First-principles data

the reaction cyclo[C(CH3)CHCCHCH]* → cyclo[C(CH2)CHCCHCH]* + H* on Al-terminated D023-ZrAl3(110) by optB88-vdW//rev-vdW-DF2 (remark: the same calculation in rev-vdW-DF2 missed its lab check) => activation energy (Ea) relative to the adsorbed reactant state 1.11 eV
amorphous Ga-Zn-O with Ga:Zn = 1:5, O atom (neighbours Ga at 1.88 Å (which has 4 O), Zn at 1.94 Å (4 O), Zn at 2.05 Å (4 O), Zn at 2.27 Å (4 O); 2.79 Å from the defect) at an O vacancy (charge +2; the missing O was bonded to 4 Zn; nearest metals Zn at 2.1 Å, Zn at 2.6 Å, Zn at 2.7 Å, Zn at 2.8 Å and Zn at 3.4 Å), convolved with a 1 eV broadening function, energies calibrated on the observed peak of ZnO by LAK with a full core hole on r2SCAN geometries (remark: not checked against measurements; a learned potential made the glass) => maximum cross-section σ_max of the 1st of 5 O K-edge absorption peaks 0.92 Mb, O K-edge XANES peak height (absolute cross section, 2nd of 5 peaks) 0.85 Mb, absolute height of the 3rd of 5 oxygen K-edge absorption peaks 0.77 Mb, O K-edge XAS peak cross-section (peak 4 of 5) 0.55 Mb, O K-edge XAS peak cross-section (peak 5 of 5) 0.38 Mb
H3O⁺-promoted hydrolysis of the Ge–H bond of GeH3-H in aqueous acid, direct reaction in 1 M etchant without forming an adduct, 3 extra explicit solvent waters by r2SCAN-D4/SMD//B3LYP-D4 (remark: this method missed its lab check; the change with temperature is unreliable; ωB97M-V's barriers for Ge and SiGe are far above those from measured etch rates) => log10 of the per-bond transition state theory rate in s⁻¹ at 80 °C in 1 M etchant -7.8, log10 of the per-bond transition state theory rate in s⁻¹ at 160 °C in 1 M etchant -5.3
one sulfur atom on free-standing monolayer hexagonal BN with a four-atom pore made by removing one B and its three neighbours, at the top of the permeation barrier by HSE06-D3(BJ) on r2SCAN+rVV10 geometries (remark: bonds of the sheet break open) => calculated Γ-point band gap (68-atom sheet supercell) 4.53 eV
Si-Si bond cleavage in SiF3-SiH2PH2 by OH⁻ in aqueous solution (P-doped Si cluster model), 3 extra explicit H2O, [etchant] = 1 M, associative pathway by r2SCAN-D4/SMD//B3LYP-D4 (remark: this method missed its lab check; the change with temperature is unreliable) => log10 of the per-bond transition state theory rate in s⁻¹ at 80 °C in 1 M etchant 3.3
clean In0.5Ga0.5As(110) surface, recoil ejection of As from the surface, kick 25° from the outward normal at a random open azimuth to the As atom, which has 2 As-In and 1 As-Ga bonds to the surface and is outermost, 1.46 nm² cell at 0 K, one trajectory after a recoil of 7.719 eV by r2SCAN molecular dynamics => increase in potential energy at t = 13.31 fs 0.90 eV, increase in potential energy at t = 26.93 fs 2.53 eV, increase in potential energy at t = 46.17 fs 4.12 eV, increase in potential energy at t = 65.87 fs 4.44 eV, increase in potential energy at t = 91.4 fs 4.73 eV, increase in potential energy at t = 119.95 fs 5.06 eV
SrHfO3 perovskite, Sr site shared with 1 Bi and 1 K per 8 formula units, lowest-energy configuration found, zero stress, space group Pm, pseudocubic axes with a ≤ b ≤ c by PBEsol (remark: the same calculation in r2SCAN+rVV10 missed its lab check; the cell is polar, so this may be a frozen ferroelectric's response) => soft phonon frequency for polarization along a 38 1/cm, polar soft-mode frequency ωSM along b 44 1/cm, soft-mode frequency ωs in the c direction 59 1/cm, soft-mode fraction of the ionic dielectric tensor component ε_ion,aa 0.37, ratio of the soft-mode dielectric strength to the ionic permittivity along b 0.35, soft-mode fraction of the ionic dielectric constant along c 0.15
an antiparallel bilayer of GaSe-type AlSe on SnS2 in AbC BaaB stacking, sites lettered from the bottom, anions in capitals, strained to a common lattice by r2SCAN+rVV10 (remark: not checked against measurements) => energy relative to AbC AccA stacking 4.95 meV per unit cell, vertical separation between the closest atomic planes of neighboring layers 3.230 Å, ΔV (top vacuum − bottom vacuum) 59.4 mV, rigid-layer shear mode frequency 15.6 1/cm, out-of-plane rigid-layer mode frequency 29.9 1/cm, areal density of electrons transferred from the bottom to the top layer -1.77 ×10¹² cm⁻²